Simulation summary

r2SCAN+rVV10 gives antipolar orthorhombic (Pbca) Hf0.5Zr0.5O2 with N on 1.56% of the anion sites and F on 1.56% of the anion sites (relaxed lattice parameters and positions (zero stress), one Hf16Zr16O62NF SQS, no configurational averaging) an effective coordination number of Hf of 6.9, a mean bond length around Hf of 2.137 Å, an effective coordination number of Zr of 6.8, a mean bond length around Zr of 2.149 Å, an effective coordination number of O of 3.4 and a mean bond length around O of 2.140 Å.